DFT results

pentaerythritol (C$_5$H$_{12}$O$_4$) (at a pressure of 6 GPa) was studied in HSE06+BSE, where its E$_b$ (lowest direct exciton) equals 1.139 eV, its spectral position of the lowest-energy bright exciton equals 6.083 eV and its real part of the complex refractive index at 589 nm with excitonic effects equals 1.703.
Within SCAN+rVV10, CuAl6 (C2/m) (at 15 GPa) is found to have a volume of 13 Å³ per atom.